First-principles data

We ran HSE06 on SnZrS<sub>4</sub> in P2/m, monoclinic (uniaxially strained by +2% along [001]) and found that its calculated band gap is 0.34 eV.

We ran PBEsol on FeCo<sub>3</sub> in Pm-3m, cubic and found that its atomic volume is 10.6 A^3/atom.

We ran r²SCAN on ZnBeSTe in Cm, monoclinic ((001) in-plane biaxial strain of -1.6%) and found that its E<sub>strain</sub> is 4.281 meV/atom and its average in-plane normal stress (+ tensile, − compressive) is -2.005 GPa.

We ran LDA on Ga3Al in I4/mmm (at 16 GPa) and found that its lowest optical-branch frequency at the BZ center (negative for an imaginary mode) is 102.8 cm-1.

We ran PET-OMat-S (machine-learned potential) on PdFeMn<sub>6</sub> in Pm-3, cubic (remark: not the ground state) and found that its lowest optical-branch frequency at the BZ center (negative for an imaginary mode) is 122.9 cm-1.

We ran PBEsol on GePb<sub>3</sub>C<sub>4</sub> in R3m, rhombohedral and found that its atomic volume is 16.4 A^3/atom.

When CoMnSSe in P-6m2, hexagonal is calculated with MACE-MPA-0 (machine-learned potential) (remark: without LO-TO splitting), the highest optical phonon frequency at Γ is 200 cm-1.

When GaBP<sub>2</sub> in P-4m2, tetragonal is calculated with GW (G₀W₀@PBE), the calculated band gap is 1.05 eV.